SrPd2GaSn in P4/nmm, neutral Pd vacancy (4-fold site), 30-atom cell, from the pure elements by MS0 (remark: doubtful: it includes the strain energy of another functional's geometry) => defect formation energy 1.29 eV
Ge2RuZr2 in P4/mbm, tetragonal, neutral Zr monovacancy, 30-atom simulation cell, with respect to the elemental phases by HSE06 (remark: doubtful: it includes the strain energy of another functional's geometry) => defect formation energy 3.82 eV
CdI4V, neutral antisite vanadium on the I sublattice (next to 1 Cd and 2 V) in a sheet, 36-atom simulation cell, with respect to the elemental phases by r2SCAN+D3(BJ)-ATM (remark: doubtful: it includes the strain energy of another functional's geometry) => defect formation energy 5.29 eV
ordered Ga0.75Al0.25BN2 in Cm, monoclinic, neutral N monovacancy (site 5 of 6), 32-atom simulation cell, with respect to the elemental phases by MACE-MPA-0 (machine-learned potential) (remark: doubtful: it includes the strain energy of another functional's geometry) => defect formation energy 1.70 eV
ordered InP0.5As0.5 in P3m1, trigonal, neutral In monovacancy, 36-atom simulation cell, with respect to the elemental phases by r²SCAN => defect formation energy 1.46 eV
Fe2Ge2Th in I4/mmm, tetragonal, neutral Th monovacancy, 25-atom simulation cell, with respect to the elemental phases by r²SCAN (remark: doubtful: it includes the strain energy of another functional's geometry) => defect formation energy 4.92 eV
Al4Ir3Pt in P4/mmm, tetragonal, neutral Pt monovacancy, 32-atom simulation cell, with respect to the elemental phases by BEEF-vdW => defect formation energy 1.82 eV
As5BGa4 in R3m, rhombohedral, neutral Ga monovacancy (site 1 of 4), 40-atom simulation cell, with respect to the elemental phases by PET-OMat-S (machine-learned potential) => defect formation energy 2.36 eV
ordered Sc0.375In0.125Al0.5N in Cm, monoclinic, neutral Al monovacancy (site 2 of 4), 32-atom simulation cell, with respect to the elemental phases by PBEsol (remark: doubtful) => defect formation energy 7.69 eV
GaZr2 in P63/mmc, hexagonal, neutral Ga monovacancy, 36-atom simulation cell, Ga-rich chemical potentials by r2SCAN+SOC (remark: doubtful: it includes the strain energy of another functional's geometry) => defect formation energy 3.69 eV
Ge4Ni3Pd4V in Amm2, orthorhombic, neutral Pd monovacancy (next to 5 Ge, 3 Ni, 4 Pd and 1 V), 36-atom simulation cell, with respect to the elemental phases by PBEsol => defect formation energy 1.40 eV
BaBi2Zn2 in I4/mmm, tetragonal, neutral Ba self-interstitial, 25-atom simulation cell, with respect to the elemental phases by AM05 (remark: doubtful: it includes the strain energy of another functional's geometry) => defect formation energy 1.65 eV